First-principles data

Q: What does LAK give for a neutral interstitial nitrogen atom in La$_3$RhAl$_3$Ge$_2$ (#157) (27-atom simulation cell, with respect to the elemental phases) (remark: doubtful: it includes the strain energy of another functional's geometry)?
A: The energy of formation is -0.6 eV.

Task: estimate the MACE-MPA-0 (machine-learned potential) result for a neutral phosphorus-on-aluminum antisite defect (next to 4 P) in In$_4$Al$_3$P$_4$As$_3$ (#1) (28-atom simulation cell, with respect to the elemental phases).
Answer: energy of formation 2.5 eV

Task: estimate the TM result for a neutral interstitial carbon atom in Ga$_3$Se$_4$ (#215) (28-atom supercell, Se-rich conditions) (remark: doubtful: it includes the strain energy of another functional's geometry).
Answer: energy of formation 2.1 eV

Task: estimate the GGA-PBEsol result for a neutral palladium vacancy in Ta$_3$Pd (#223) (32-atom supercell, Pd-rich conditions).
Answer: energy of formation 4.1 eV